According to hybrid DFT (HSE06), rhombohedral LiLu2SbO6 (R3) has a V/N of 13 A^3/atom.
At the DFT (r2SCAN) level, ScAl3O6 (R3) shows a V/N of 9 A^3/atom.